{"formula": "OS2W", "sg": "P4/mmm, #123", "xc": "TPSS", "remark": "doubtful: it includes the strain energy of another functional's geometry", "energy relative to the composition-weighted average of WO3 and WS3 in their Pm-3m forms [meV/atom]": 8.438}